Simulation summary

Within r2SCAN meta-GGA, intermetallic Mo3ScCo8 (C2, no. 5) (distant pair) (remark: doubtful) is found to have a density of states within about 0.4 eV of the Fermi level of 0.821 states/eV per atom, a spin polarisation near the Fermi level of -1.33 %, a net spin moment of the cell of 12.36 μB and a largest spin moment on one atom of 1.780 μB.